## clean GaN(10-10) slab, N atom (bonded to H and 2 C, and to Ga of the surface; donating an H bond to N) of intact adsorbed HNMe2, adsorbed at a surface density of 1.01 × 10¹⁴ per cm²
HSE06 ΔSCF on r2SCAN+rVV10 geometries results
remark: not checked against measurements
core-level N 1s binding-energy shift relative to N bonded to H and 2 C in gaseous HNMe2: 0.48 eV

## CH<sub>3</sub>CH<sub>2</sub>OH* → CH<sub>2</sub>CH<sub>2</sub>OH* + H* on Ru(0001) precovered with 1.3 cod nm⁻², 1.59 nm² cell, cod: 1,5-cyclooctadiene
RPBE//rev-vdW-DF2 results
remark: any barrier to entering the layer is left out
apparent activation energy relative to the gas-phase reactant: 1.11 eV

## Ga<sub>2</sub>O<sub>3</sub> with an amorphous structure, O atom (bonded to 3 Ga; 3.18 Å from the defect) at an O vacancy (charge +2; the missing O was bonded to 3 Ga; nearest metals Ga at 1.6 Å, Ga at 2.1 Å, Ga at 2.2 Å, Ga at 3.1 Å and Ga at 3.3 Å)
DFT-r2SCAN results
remark: not checked against measurements; a learned potential made the glass; includes a lasting rearrangement of the glass; without the cell's charged background, about 0.2 eV higher per unit of positive charge; with the core hole its sign may differ
O 1s binding energy shift in the initial-state approximation, relative to the O mean in the pristine film: -0.65 eV
initial-state oxygen 1s core-electron binding energy minus that of the same atom without the defect: 0.32 eV

## wurtzite Al<sub>0.67</sub>Sc<sub>0.33</sub>N alloyed with Zn and Si at 4.17% and 4.17% of the cation sites, respectively, stress-free, one Al<sub>28</sub>Sc<sub>16</sub>Si<sub>2</sub>Zn<sub>2</sub>N<sub>48</sub> SQS, most favourable unconstrained ferroelectric reversal path identified in a cell of 48 f.u.
DFT-PBEsol results
remark: not checked against measurements
polarisation switching barrier: 64.4 meV per formula unit

## reaction MoI4(g) + N2H4(g) → MoN(s) + 1/2 H2(g) + 2 I2(g) + NH3(g)
RPBE//rev-vdW-DF2 results
remark: this method missed its lab check, putting depositions too far uphill
reaction energy (electronic): -0.37 eV
Gibbs reaction energy at 200 °C, all gases at 1 bar each: -1.26 eV
Gibbs reaction energy at 300 °C, all gases at 1 bar each: -1.40 eV
Gibbs reaction energy at 400 °C, all gases at 1 bar each: -1.54 eV

## clean Rh(111), band of the C-H stretch of CH bonded to two C and Ru (5 modes per cell) at the reacting site after the step RuCp2 → Ru(C5H5)* + C5H5*, 1.0 nm² surface cell
rev-vdW-DF2 results
remark: the product may have lower forms
average length of the stretching bonds: 1.089 Å

## a free-standing (110) film of 6 cation layers cut from rutile (P42/mnm) TiO2, 2×1 cell, bare, doped with 1 La for Ti and 1 interstitial H per 38 Å² cell, dopants in the second cation layer
PBEsol on r2SCAN+rVV10 geometries results
remark: the same calculation in r2SCAN+rVV10 missed its lab check
E<sub>seg</sub> vs. slab center (negative favors segregation): -0.564 eV per La

## amorphous In-Ga-Zn oxide (In:Ga:Zn = 3:2:1), O atom (bonded to 2 Ga and 1 Zn; 3.62 Å from the defect) at an O vacancy (charge +2; the missing O was bonded to 2 In, 1 Ga and 1 Zn; nearest metals In at 2.3 Å, In at 2.3 Å, Ga at 2.3 Å, Zn at 2.4 Å and Ga at 3.6 Å)
DFT-r2SCAN results
remark: not checked against measurements; a learned potential made the glass; includes a lasting rearrangement of the glass; without the cell's charged background, about 0.2 eV higher per unit of positive charge; with the core hole its sign may differ
O 1s binding energy shift in the initial-state approximation, relative to the O mean in the pristine film: 0.36 eV
initial-state oxygen 1s core-electron binding energy minus that of the same atom without the defect: 0.05 eV

## 4H-SiC [P63mc], B on Si's site next to Sc on Si's site, 4H polytype, charge -1, spin 1/2, on the hexagonal site of Si and the quasi-cubic site of Si, about Cs symmetry, nucleus: B with 4 C at 1.69 to 1.82 Å, part of the defect, 1.69 Å from the atom with the most spin
DFT-HSE06 results
remark: in a test radical the isotropic part was over 25% off the all-electron value
A(¹¹B) principal value (smallest in magnitude): -19.1 MHz
boron-11 HFC principal value (second largest in magnitude): -23.2 MHz
¹¹B hyperfine tensor eigenvalue of largest magnitude: -24.6 MHz
part of the ¹¹B hyperfine constant a<sub>iso</sub> due to core-electron spin polarization: 1.46 MHz

## alpha-Al2O3 [R-3c], Zr on Al's site, net spin 0 μB at charge +1 and 1 μB at charge 0
DFT-r2SCAN results
remark: such barriers missed their lab check, and real ones can be far lower
height of the crossing point above the initial-state minimum in the configuration coordinate diagram, electron capture at q = +1: 0.11 eV
Marcus-theory energy barrier to electron capture, initial charge +1: 0.08 eV

## clean AlN(10-10) slab, surface Al atom (bonded to 4 N; 0.1 Å above the adsorbate-free surface's top heavy atom) beside reacted F2 (split into 2 × F (on Al)), adsorbed at a surface density of 1.08 × 10¹⁴ per cm²
r2SCAN ΔSCF on r2SCAN+rVV10 geometries results
remark: its lab check passed, but had no case like this; its calibration, in a metal, may not carry over; other products may be lower
Al 2p3/2 binding energy (referenced to the vacuum level of the adsorbate-free surface, calibrated to one measured line): 78.34 eV

## TaC(100)-supported Bi_6 cluster (bare support), unreacted with the surface
RPBE results
remark: the same calculation in r2SCAN+rVV10 missed its lab check
energy difference between heaped or upright and flat-lying structures (former minus latter): -0.29 eV

## organosilicate glass (SiCOH) with 25% of its bridges as Si-CH<sub>2</sub>-Si (Si<sub>32</sub>C<sub>16</sub>O<sub>48</sub>H<sub>32</sub> model), reaction Si-C + H2S → Si-SH + H-C of one molecule with one Si-C bond, lowest-lying among such bonds considered
r2SCAN+rVV10 results
remark: barely checked against measurements; the glass is a bond-switching model; probably about 0.2 eV too low, to judge by coupled cluster on molecules
transition-state energy relative to the gas-phase molecule and pristine glass: 1.77 eV

## zinc-blende gallium phosphide [F-43m, cubic], H<sub>i</sub>, total magnetic moment 0 μB for q = +1 and 1 μB for q = 0, metastable configuration at q = +1
DFT-r2SCAN results
remark: one charge is never the lowest (negative U); such values missed their lab check
Franck–Condon relaxation energy in charge state +1 after a vertical transition from charge state 0: 0.34 eV
Huang–Rhys S of the final charge state +1 after a vertical transition at the geometry of charge state 0: 20
energy of the effective phonon mode at charge +1, 1D configuration coordinate for the +1/0 transition: 16 meV
Franck–Condon relaxation energy in charge state 0 after a vertical transition from charge state +1: 0.36 eV
Huang–Rhys S of the final charge state 0 after a vertical transition at the geometry of charge state +1: 20
energy of the effective phonon mode at charge 0, 1D configuration coordinate for the +1/0 transition: 17 meV

## trigonal Al<sub>3</sub>Pt<sub>2</sub> [P-3m1, trigonal], substrate-free layer, 0.52 nm thick, parallel to the (0001) plane, slab of 5 atomic planes cleaved to leave Al 0.97 Å above the underlying Pt plane on each face, conduction along [1-100] at 300 K
PBEsol + non-self-consistent spin-orbit coupling on rescaled r2SCAN geometries results
remark: not checked against measurements
G<sub>ball</sub>/W: 4.28 G₀/nm
specific ballistic conductance G<sub>b</sub>/A: 0.639 ×10¹⁵ S/m²
ratio of ballistic conductance per cross-sectional area to that of the bulk: 1.35
conductivity ratio σ/σ<sub>bulk</sub> assuming equal, constant relaxation times: 1.11

## amorphous In-Ga oxide (In:Ga = 1:5), Ga atom (neighbours O at 1.78, 1.84, 1.88 and 1.95 Å; nearest metal Ga at 2.76 Å; 2.45 Å from the defect) at an O vacancy (charge +2; the missing O was bonded to 1 In and 2 Ga; nearest metals Ga at 2.1 Å, Ga at 2.4 Å, In at 2.5 Å, Ga at 3.6 Å and Ga at 3.6 Å)
LAK ΔSCF on r2SCAN geometries results
remark: not checked against measurements; a learned potential made the glass; includes a lasting rearrangement of the glass; without the cell's charged background, about 0.2 eV higher per unit of positive charge
Ga 2p binding energy relative to the average for gallium in the defect-free film: 0.60 eV

## pristine (100) facet of TiN, one impact of a neutral 25 eV Ar atom, at normal incidence, aiming point 0.1 Å from the center of the largest gap between surface atoms, line of incidence 1.40 and 1.58 Å from two surface N atoms, substrate at 0 K, depths relative to the highest substrate atom, positive into the substrate
r2SCAN molecular dynamics results
remark: one trajectory, not a mean
kinetic energy (KE) of the substrate atoms at a simulation time of 204.4 fs: 8.15 eV
kinetic energy (KE) of the substrate atoms at a simulation time of 246.3 fs: 7.19 eV

## aqueous conversion of [Cd(C3H4N2)2(H2O)4]²⁺ (octahedral, singlet, ligand bound by 2 ring N, protonated at ring N ×2) to [Cd(C3H4N2)2(H2O)3]²⁺ (trigonal bipyramidal, singlet, ligand bound by 2 ring N, protonated at ring N ×2), balanced by liquid water; ligand, in any protonation state: imidazole
ωB97M-V/SMD//B3LYP-D4 with no outer waters results
remark: not checked against measurements
standard Gibbs energy change (ΔG°, 25 °C): 5.9 kJ mol⁻¹

## F-for-O substitution in amorphous Ga-Zn oxide with 1 Ga to every 1 Zn
HSE06 (relaxed in HSE06) results
remark: a learned potential made the glass; not checked against measurements
σ(ΔE<sub>rxn</sub>) over sites for filling V_O from ½F<sub>2</sub> (q = 0 → +1, E<sub>F</sub> = E<sub>C</sub>): 0.37 eV
σ(ΔE<sub>rxn</sub>) over sites for filling V_O from ½F<sub>2</sub> (q = +2 → +1, E<sub>F</sub> = E<sub>C</sub>): 0.52 eV

## cubic carbon (C) [Fd-3m, cubic], Ti dopant on the C lattice site at the Shockley partial with 30° between its line and Burgers vector, Burgers vector 1/6⟨112⟩, line along ⟨110⟩, glide plane (111), core structure: glide set, with its core atoms paired along the line, one defect per 10.1 Å of line
DFT-r2SCAN results
remark: this method missed its lab check in Si
defect–dislocation binding energy for q = 0, positive for attraction: 3.88 eV
defect–dislocation binding energy for q = -1, positive for attraction: 4.39 eV

## the reaction Mo(acac)3* + O* → Mo(CH3C(O)CC(CH3)O)(acac)2* + OH* on Mo(110) precovered with 6.8 O per nm², 1.75 nm² cell, acac: acetylacetonate
rev-vdW-DF2 results
remark: this method missed its lab check on clean surfaces' barriers; close to its periodic image, so may depend on the cell's size
activation barrier with respect to the separately adsorbed reactants: 2.17 eV

## gaseous Si(OH)(OEt), name: ethoxo(hydroxo)silicon
binary-encounter-Bethe (BEB) theory on G0W0 levels//ωB97X-D3(BJ) results
remark: this method missed its lab check
maximum total electron-impact ionization cross section: 12.7 Å²

## film of HfO<sub>2</sub> on SiO<sub>2</sub>-covered Si(001), Hf atom (bonded to 6 O at 1.95 to 2.34 Å; 2.5 Å from the defect's centre; 0.6 Å into the amorphous HfO2 from the SiO2/HfO2 interface nearest the channel's upper face) at an O vacancy (charge +2; 1.6 Å into the amorphous HfO2 from the SiO2/HfO2 interface nearest the channel's upper face) in a stack
PBEsol ΔSCF on HSE06 geometries results
remark: atoms' shifts narrowly missed their lab check; one small model of the interface; includes a wider rearrangement of the stack; atoms move off their sites; the defect has rebonded away from its first site; without the defect, a final state kept from drawing electrons into an empty level; a final state kept from drawing electrons into an empty level; the frozen core made Hf's shifts 21% too large in test molecules
defect-induced shift in the Hf 4f binding energy of the same atom: -0.22 eV
Hf 4f binding-energy shift excluding final-state screening, vs. the same atom with no defect: -0.30 eV
Hf 4f ΔBE, final-state part (with defect minus without, same atom): 0.08 eV

## tellurium-doped 2H-WSe<sub>2</sub> (P63/mmc) at a doping level of 6.7×10²⁰ atoms/cm³ (2.08% Se-site substitution), bulk layered crystal, periodic neutral dopants, undoped r2SCAN+rVV10 lattice, site symmetry 3m
r2SCAN+rVV10 results
remark: not checked against measurements
mean bond distance between the tellurium atom and its first neighbours: 2.702 Å
Te off-centering distance: 0.21 Å
mean bond distance between the atom to be replaced and its first neighbours in the perfect host crystal: 2.533 Å

## short-circuited IrO<sub>2</sub>(100)/Hf<sub>0.5</sub>Zr<sub>0.5</sub>O<sub>2</sub>(001)/IrO<sub>2</sub>(100) capacitor with O-terminated electrodes and monoclinic P21/c Hf<sub>0.5</sub>Zr<sub>0.5</sub>O<sub>2</sub>, 8 cation planes thick, ordered alloy, clamped to the polar phase's lattice, twofold axis a along the polar phase's long axis, rutile IrO2 strained to fit the film, abrupt single-domain model, planes counted from an interface, mean of both sides
r2SCAN+rVV10 results
remark: not checked against measurements
LDOS at E<sub>F</sub> (cation plane 1): 0.042 per eV per cation
LDOS at E<sub>F</sub> (cation plane 2): 0.0016 per eV per cation
LDOS at E<sub>F</sub> (cation plane 3): 0.00016 per eV per cation
LDOS at E<sub>F</sub> (cation plane 4): 1.04e-05 per eV per cation

## a-In–Ga–Zn–O with cation ratio In:Ga:Zn = 5:1:6, O atom (bonded to 3 In and 1 Zn; 2.68 Å from the defect) at interstitial H (charge -1; as H on metal; nearest metals In at 1.9 Å, In at 2.1 Å, Zn at 2.7 Å, Zn at 2.9 Å and In at 3.1 Å)
DFT-r2SCAN results
remark: such values missed their lab check; a learned potential made the glass; usually not the lowest form at this charge
¹⁷O quadrupolar coupling constant C_Q: -1.21 MHz
asymmetry η<sub>Q</sub> of the quadrupole coupling tensor: 0.20

## fluorine-passivated Si(100)-2×1 surface with a single F on every dimer atom, C atom (in C2H5; bonded to 3 H and C) of reacted AlEt3 (split into C4H10AlF (with F from the slab, on F) and C2H5 (on Si)), adsorbed at a surface density of 0.85 × 10¹⁴ per cm²
HSE06 ΔSCF on r2SCAN+rVV10 geometries results
remark: not checked against measurements; other products may be lower
ΔE<sub>B</sub>(C 1s) relative to C bound to 3 H and C in the free Al(C2H5)3 molecule: 0.05 eV

## ML WSe<sub>2</sub>, one impact of a neutral 25 eV Ar atom, perpendicular impact aimed 0.51 Å off the topmost Se and 1.48 Å off W 1.7 Å under the top, slab held at 0 K, depths counted downward from the highest host atom, negative above it
r2SCAN molecular dynamics results
remark: one trajectory, not a mean
distance from the impinging particle to its closest neighbor after 42.4 fs of simulation time: 2.46 Å
distance from the impinging particle to its closest neighbor after 54.7 fs of simulation time: 2.37 Å
distance from the impinging particle to its closest neighbor after 66.8 fs of simulation time: 2.67 Å
distance from the impinging particle to its closest neighbor after 78.3 fs of simulation time: 3.14 Å
distance from the impinging particle to its closest neighbor after 89.5 fs of simulation time: 3.63 Å
distance from the impinging particle to its closest neighbor after 100.7 fs of simulation time: 4.13 Å

## gaseous YEt2(OH), name: diethyl(hydroxo)yttrium
binary-encounter-Bethe (BEB) theory on G0W0 levels//ωB97X-D3(BJ) results
remark: not checked against measurements
rate coefficient for ionization by electron impact (Maxwell–Boltzmann distribution, k_BT_e = 2 eV): 1.1e-15 m³/s
rate coefficient for ionization by electron impact (Maxwell–Boltzmann distribution, k_BT_e = 3 eV): 6.6e-15 m³/s
rate coefficient for ionization by electron impact (Maxwell–Boltzmann distribution, k_BT_e = 5 eV): 3.5e-14 m³/s
rate coefficient for ionization by electron impact (Maxwell–Boltzmann distribution, k_BT_e = 10 eV): 1.6e-13 m³/s

## A-lanthanum oxide, Sn<sub>La</sub>, total magnetic moment 0 μB for q = -1 and 1 μB for q = -2, metastable configuration at q = -1
HISS results
remark: one charge is never the lowest (negative U)
mass-weighted lattice relaxation ΔQ between the -1 and -2 charge states: 9.64 amu^½ Å
maximum displacement of any atom between the q = -1 and q = -2 geometries: 0.62 Å

## rhodium replacing one silicon atom 4.5 Å beneath the tetragonal MoSi<sub>2</sub>(110) surface terminated by molybdenum and silicon
rev-vdW-DF2 results
vertical position of Rh above the clean surface's outermost atoms: -4.52 Å
Rh off-centering distance: 0.14 Å
closest rhodium–silicon contact distance: 2.49 Å
closest rhodium–molybdenum contact distance: 2.62 Å
atoms-in-molecules (AIM) charge of rhodium: -0.73 e
largest atomic displacement in the host lattice: 0.13 Å

## single As adatom on uncoated GaAs(110)
transition-state theory on HSE06//r2SCAN+rVV10 with r2SCAN+rVV10's prefactor results
remark: the same calculation in r2SCAN+rVV10 missed its lab check on barriers; a lower route may have been missed
hopping rate per path in the second easiest direction at 25 °C: 1.5e-07 s⁻¹
hopping rate per path in the second easiest direction at 100 °C: 0.0012 s⁻¹
hopping rate per path in the second easiest direction at 250 °C: 36 s⁻¹
hopping rate per path in the second easiest direction at 400 °C: 11000 s⁻¹